Ba3Mo2O6N2 in R-3m
functional: r²SCAN
electron band mass: 1.50 m_0

Ti3Pt4Zn2 in C2/m
functional: r²SCAN
abs. cross section per particle volume (small sphere in water, 400–700 nm): 13 μm²/μm³
abs. cross section per particle volume (small sphere in water, 700–1350 nm): 4.8 μm²/μm³

FrAg2AuS2 in C2/m
functional: r2SCAN+rVV10
energy above the hull (EAH): 5 meV/atom
calculated density: 6.66 g/cm^3
E_form (SOC): -0.489 eV per atom

RbKH2Cl4 in I422
functional: r²SCAN
enthalpy of formation: -1.44 eV per atom

Sc6Si2Te3Se in C2/m
functional: r²SCAN
dip position in the reflection spectrum: 500 nm
reflectance at the dip: 35 %

CaScPd2Al4 in Amm2
functional: r²SCAN
unscreened Drude plasma energy: 4.25 eV
lowest of the three principal unscreened plasma energies: 3.88 eV
lowest volume plasmon energy E_p: 14.62 eV
−Re(ε)/Im(ε) at a wavelength of 633 nm: 0.15
solar absorptivity of the opaque material: 40 %
visible light transmittance of a 10 nm film: 26 %

Fe3Ga in Pm-3n
functional: r²SCAN
compression modulus: 144 GPa

KSnCl2F in P21/m
functional: r2SCAN+rVV10
electron effective mass along b: 0.38 m_0
effective mass m_n* for electrons 12° away from the c axis: 1.1 m_0
m_e* at 12° from the (100) plane normal: 2.2 m_0

Sr2Ni(BO3)2 in C2/m
functional: r2SCAN+U
K/G: 2.16
longitudinal elastic wave velocity (v_l): 6.26 km s⁻¹
transverse acoustic velocity: 3.35 km s⁻¹
Debye sound velocity v_D: 3.74 km s⁻¹
Debye temperature θ_D: 497 K
κ_ph,min: 1.4 W m-1 K-1

K4VP2S9 in Pna21
functional: r2SCAN+rVV10
conduction-band density-of-states effective mass: 7.5 m_0
conduction-band effective DOS at room temperature: 5.1e+20 per cm³
E(next same-spin CB) − E(lowest CB): 0.00 eV
spin splitting between the conduction band edges: 0.40 eV
hole effective mass m_p*: 1.0 m_0
density of states effective mass of holes: 1.5 m_0

Sr2ZnPtO6 in C2/m
functional: r²SCAN
Sr 4d partial density of states at the Fermi level per eV per Sr atom: 0.065
Zn 3d partial density of states at the Fermi level per eV per Zn atom: 0.041
Pt 5d partial density of states at the Fermi level per eV per Pt atom: 1.19
O 2p partial density of states at the Fermi level per eV per O atom: 0.36

KVTeO6 in P-31c
functional: r²SCAN
energy above the hull (EAH): 56 meV/atom
cohesive energy per atom: 4.57 eV per atom
calculated density: 3.88 g/cm^3
E_form (SOC): -1.802 eV per atom

TiCuP in Pnma
functional: r²SCAN
principal EFG component V_zz at the Ti site: -0.94 ×10²¹ V/m²
asymmetry parameter η of the Ti EFG tensor: 0.15
modulus of the titanium nuclear quadrupole coupling e²Qq/h: 5.63 MHz
max. NQR freq. (Ti): 1.20 MHz
principal EFG component V_zz at the Cu site: 0.74 ×10²¹ V/m²
asymmetry parameter η of the Cu EFG tensor: 0.67

MgZr4Rh5 in P4/mmm
functional: r²SCAN
Zr 4d partial density of states at the Fermi level per eV per Zr atom: 0.74
Rh 4d partial density of states at the Fermi level per eV per Rh atom: 0.58

BaSc2F8 in C2/m
functional: r²SCAN
electron band mass: 6.10 m_0

C8H10Br3NO8Pb in P-1
functional: HSE06
calculated band gap: 3.88 eV